Computed values

first transition state in the aqueous cleavage of the Si-C bond of Si(OH)3-CH2F (a cluster model of a low-k film, as made or after a plasma) by OH⁻, 3 further explicit waters, etchant at 1 mol/L, associative path; at this point: Si-O forms / ωB97M-V/SMD//B3LYP-D4 / Wiberg bond order (WBO) of the silicon–carbon bond to the leaving group 0.72 / partial charge on the central Si from IAO population analysis 1.79 e / q_IAO(leaving C) -0.39 e / Wiberg bond index of the forming Si–O bond 0.20
intermediate in the aqueous cleavage of the Si-C bond of Si(OSiH3)2(OH)-CH3 (a cluster model of a low-k organosilicate) by HF with H3O⁺, 3 further explicit waters, etchant at 1 mol/L, its parts already together, associative path; at this point: adduct / ωB97M-V/SMD//B3LYP-D4 / Wiberg bond order (WBO) of the silicon–carbon bond to the leaving group 0.81 / partial charge on the central Si from IAO population analysis 1.82 e / q_IAO(leaving C) -0.92 e / new-bond Si–F Wiberg index 0.50
third transition state in the aqueous cleavage of the Si-C bond of SiF3-C6H5 (a cluster model of a low-k film, as made or after a plasma) by F⁻, 3 further explicit waters, etchant at 1 mol/L, associative path; at this point: Si-C breaks and H transfer / ωB97M-V/SMD//B3LYP-D4 / Wiberg bond order (WBO) of the silicon–carbon bond to the leaving group 0.35 / partial charge on the central Si from IAO population analysis 1.96 e / q_IAO(leaving C) -0.43 e
the second intermediate in the aqueous cleavage of the Si-C bond of SiF3-CH2F (a cluster model of a low-k film, as made or after a plasma) by acid hydrolysis with H3O⁺, 3 further explicit waters, etchant at 1 mol/L, associative path; at this point: adduct / ωB97M-V/SMD//B3LYP-D4 / Wiberg bond order (WBO) of the silicon–carbon bond to the leaving group 0.74 / partial charge on the central Si from IAO population analysis 1.92 e / q_IAO(leaving C) -0.39 e / new-bond Si–O Wiberg index 0.65
first intermediate in the aqueous cleavage of the Si-C bond of SiH-CH2 at a corner of the cage Si4(CH2)6, whose other corners bear H (a cluster model of SiC) by acid hydrolysis with H3O⁺, 3 further explicit waters, etchant at 1 mol/L, dissociative path; at this point: with the bond whole / ωB97M-V/SMD//B3LYP-D4 / Wiberg bond order (WBO) of the silicon–carbon bond to the leaving group 0.58 / partial charge on the central Si from IAO population analysis 1.26 e / q_IAO(leaving C) -1.03 e
aqueous SiF3-C(SiH3)3, before any attack on the bond shown by the dash / ωB97M-V/SMD//B3LYP-D4 / Wiberg bond order (WBO) of the silicon–carbon bond to the leaving group 0.81 / partial charge on the central Si from IAO population analysis 2.01 e / q_IAO(leaving C) -1.49 e / orbital energy of the HOMO -11.142 eV / ε_LUMO (orbital may be diffuse) 0.805 eV